According to r2SCAN meta-GGA, perovskite-type LaRh3B (remark: the magnetic order is undecided) has a net magnetic moment μ of 0.11 μB per atom.

According to r2SCAN+D4, Bi(TeO3)I (P2_1/c) has a shear elastic modulus of 14 GPa and a Young's modulus E of 37 GPa.

At the G0W0 with spin-orbit coupling level, ferroelectric lithium niobate shows a calculated energy gap of 5.33 eV. Experimentally, it has a band gap of 4.19 eV (ultraviolet reflectivity).

At the r2SCAN+rVV10 level, the BaC2O2N4·3H2O(100) surface (P2_1/c) shows an ionization potential (IP) of 6.25 eV.

At the G0W0 from r2SCAN, before the exciton level, Mg2TeO5 (Cmcm) shows a calculated E_g (G0W0, no excitonic correction) of 5.42 eV.

According to r2SCAN+U+rVV10, the sodium copper fluoride Na2CuF4 (P2_1/c) (remark: the magnetic order is undecided) has a largest site-resolved magnetic moment of 0.80 Bohr magnetons, a magnetisation μ_0M of 0.14 T and a ferromagnetic stabilization energy relative to the lowest competing magnetic order of 0.0 meV per magnetic atom.

At the r2SCAN+rVV10 level, the (210) surface of Sc2BiTe (Pbcm) shows an E_surf of 0.92 J/m^2.

At the the study of a defect (r2SCAN+rVV10, against HSE06's band edges) level, cobalt at an interstitial site (Co_i) in zirconium tin oxide ZrSnO3 (R-3) shows a defect formation energy for a midgap Fermi level, minimized over the allowed atomic chemical potentials of 1.94 eV and a formation energy of the interstitial with the Fermi level at midgap, referenced to the pure element of 1.94 eV.

At the the study of adsorption in BEEF-vdW (on RPBE's structures) level, the (11-20) facet of tantalum vanadium germanide Ta2V3Ge (P6_3/mmc) (slab: large) shows a Bayesian error estimate for the CO adsorption energy (BEEF-vdW) of 0.24 eV.

At the r2SCAN meta-GGA level, the (101) facet of molybdenum aluminum germanide MoAlGe (F222) shows an E_surf of 2.08 J/m^2.

At the r2SCAN meta-GGA level, Sc4PtTe (Pnma) shows a crystallographic density D_x of 6.36 g/cm3, an energy above the convex hull of competing phases of 10 meV per atom, an atomization energy per atom of 4.99 eV/atom and a DOS(E_F) of 0.74 per eV per atom.

At the the study of a defect in DD-RSH-CAM (with r2SCAN+rVV10's lattice and size correction) level, a sulfur vacancy (V_S) in Ag2HgGeTeS3 (Cm) shows a DD-RSH-CAM energy separation between the deepest anion vacancy level and the nearer band edge of 0.07 eV and an E_C − E_D (DD-RSH-CAM) of 1.01 eV.